DFT results

P4/nmm SnO(001) on I-42d CuAlSe2(110); r2SCAN+rVV10 with HSE06 band edges; Ev(SnO) - Ev(CuAlSe₂): 0.630 eV; Ec(SnO) - Ec(CuAlSe₂): -1.44 eV
AlAs(110)/CaNb₂O₄(100) junction; r2SCAN+rVV10 with HSE06 band edges; Ev(AlAs) - Ev(CaNb₂O₄): -1.02 eV; Ec(AlAs) - Ec(CaNb₂O₄): -1.14 eV
zinc-blende BN(110)/YAlO₃(100) junction; r2SCAN+rVV10 with HSE06 band edges; Ev(BN) - Ev(YAlO₃): 2.14 eV; Ec(BN) - Ec(YAlO₃): 0.578 eV
TlBr(110)/RuSi(110) junction; r2SCAN+rVV10 with HSE06 band edges; Ev(TlBr) - Ev(RuSi): -1.22 eV; Ec(TlBr) - Ec(RuSi): -0.0668 eV
AlInN₂(010) [wurtzite (10-10)]/CaHBr(001) junction, coincidence cell 2; r2SCAN+rVV10 with HSE06 band edges; Ev(AlInN₂) - Ev(CaHBr): 1.95 eV; Ec(AlInN₂) - Ec(CaHBr): -0.693 eV
orthorhombic SrZrO₃(010)/BaZrO₃(100) junction; r2SCAN+rVV10 with HSE06 band edges; Ev(SrZrO₃) - Ev(BaZrO₃): -0.335 eV; Ec(SrZrO₃) - Ec(BaZrO₃): 0.289 eV
LiTa₃O₈(110)/NaBr(110) junction; r2SCAN+rVV10 with HSE06 band edges; Ev(LiTa₃O₈) - Ev(NaBr): -1.27 eV; Ec(LiTa₃O₈) - Ec(NaBr): -1.70 eV
Ima2 Ba2In2O5(100) on Pm-3m SrTiO3(100); r2SCAN+rVV10 with HSE06 band edges; Ev(Ba₂In₂O₅) - Ev(SrTiO₃): 0.390 eV; Ec(Ba₂In₂O₅) - Ec(SrTiO₃): -0.766 eV
In₆WO₁₂(112̄0)/Cs₂HgO₂(001) junction; r2SCAN+rVV10 with HSE06 band edges; Ev(In₆WO₁₂) - Ev(Cs₂HgO₂): -0.439 eV; Ec(In₆WO₁₂) - Ec(Cs₂HgO₂): -0.127 eV
CuScS₂(112̄0)/AgAlS₂(103) junction; r2SCAN+rVV10 with HSE06 band edges; Ev(CuScS₂) - Ev(AgAlS₂): 0.954 eV; Ec(CuScS₂) - Ec(AgAlS₂): -0.389 eV
I-4 ZnGa2Te4(100) on F-43m GaSb(100); r2SCAN+rVV10 with HSE06 band edges; Ev(ZnGa₂Te₄) - Ev(GaSb): -0.506 eV; Ec(ZnGa₂Te₄) - Ec(GaSb): 0.418 eV
Bi₂S₃(100)/CuInS₂(110) junction; r2SCAN+rVV10 with HSE06 band edges; Ev(Bi₂S₃) - Ev(CuInS₂): -0.982 eV; Ec(Bi₂S₃) - Ec(CuInS₂): -0.544 eV
AlGa₃N₄(010) [wurtzite (11-20)]/SrTe(100) junction; r2SCAN+rVV10 with HSE06 band edges; Ev(AlGa₃N₄) - Ev(SrTe): -1.49 eV; Ec(AlGa₃N₄) - Ec(SrTe): 0.0418 eV
AlAs(110)/Y₂Si₂O₇(110) junction; r2SCAN+rVV10 with HSE06 band edges; Ev(AlAs) - Ev(Y₂Si₂O₇): 3.54 eV; Ec(AlAs) - Ec(Y₂Si₂O₇): -1.10 eV
Ag₂O₃(110)/TiO₂(110) [P4₂/mnm] junction; r2SCAN+rVV10 with HSE06 band edges; Ev(Ag₂O₃) - Ev(TiO₂): -0.619 eV; Ec(Ag₂O₃) - Ec(TiO₂): -2.29 eV
MgTe(112̄0)/Ba₂ZnN₂(110) junction; r2SCAN+rVV10 with HSE06 band edges; Ev(MgTe) - Ev(Ba₂ZnN₂): 0.0806 eV; Ec(MgTe) - Ec(Ba₂ZnN₂): 2.01 eV
SrGa₂Te₄(010)/InSe(0001) [P6₃/mmc] junction; r2SCAN+rVV10 with HSE06 band edges; Ev(SrGa₂Te₄) - Ev(InSe): 1.21 eV; Ec(SrGa₂Te₄) - Ec(InSe): 0.930 eV
TiPtSn(110)/InOF(101) junction; r2SCAN+rVV10 with HSE06 band edges; Ev(TiPtSn) - Ev(InOF): 3.19 eV; Ec(TiPtSn) - Ec(InOF): 1.26 eV
Pnma LaFeO3(100) on Fd-3m Si(110); r2SCAN+rVV10 with HSE06 band edges; Ev(LaFeO₃) - Ev(Si): -2.43 eV; Ec(LaFeO₃) - Ec(Si): 0.115 eV
Na₂HgO₂(110)/ZnSe(110) junction; r2SCAN+rVV10 with HSE06 band edges; Ev(Na₂HgO₂) - Ev(ZnSe): -1.63 eV; Ec(Na₂HgO₂) - Ec(ZnSe): -1.18 eV
NaCl(100)/BaTe₃(001) junction; r2SCAN+rVV10 with HSE06 band edges; Ev(NaCl) - Ev(BaTe₃): -1.50 eV; Ec(NaCl) - Ec(BaTe₃): 3.80 eV
Fm-3m NaF(100) on Fm-3m LiF(100); r2SCAN+rVV10 with HSE06 band edges; Ev(NaF) - Ev(LiF): 0.632 eV; Ec(NaF) - Ec(LiF): -2.38 eV
InGaP₂(100) [zincblende (110)]/CaSe(100) junction; r2SCAN+rVV10 with HSE06 band edges; Ev(InGaP₂) - Ev(CaSe): 0.415 eV; Ec(InGaP₂) - Ec(CaSe): -0.651 eV
NaCl(100)/ZnAl₂O₄(100) junction; r2SCAN+rVV10 with HSE06 band edges; Ev(NaCl) - Ev(ZnAl₂O₄): -0.376 eV; Ec(NaCl) - Ec(ZnAl₂O₄): 0.270 eV